Calculated properties

| Compound | Space group | Method | Shear modulus [GPa] | Young's modulus [GPa] |
|---|---|---|---|---|
| orthorhombic Nd₃SbSe₂ | #71 | r2SCAN | 37 | 94 |
| orthorhombic S₂TeZn₃ | #36 | r2SCAN | 31 | 81 |
| monoclinic Hg₃STe₂ | #9 | r2SCAN+rVV10 | 13 | 36 |
| Sc16Cu32Ga15As | Im-3m | PBEsol | 40 | 107 |
| SrAu2Ge2 | I4/mmm | LDA | 30 | 82 |
| monoclinic BiCl₆Er | #5 | r2SCAN+rVV10 | 6 | 16 |
| tetragonal Ga₂Pd₈Te | #123 | r2SCAN | 55 | 149 |
| LuCo2 | P63/mmc | r2SCAN | 16 | 47 |